[harmonic transition-state theory on RPBE//rev-vdW-DF2] SiH₃N(C(CH₃)(NCH₃))(CH₃)* → SiH₂N(C(CH₃)(NCH₃))(CH₃)* + H* on the Ir(111) surface (remark: it probably has a faster way to split; no saddle, as the path falls straight to the products; a reactant or product has no intact minimum; further bonds break past the saddle): log10 of the backward rate constant in s⁻¹ (300 °C, per site at unit coverages) = 13.1
[harmonic transition-state theory on rev-vdW-DF2] the reaction SiHI2* → SiI2* + H* on Ni-terminated δ-Ni2Si(100) (axes b < a < c) (remark: this method missed its lab check on barriers; a bond is so stretched that an adsorbate may be little more than its pieces): log10 of the backward rate constant in s⁻¹ (300 °C, per site at unit coverages) = 9.2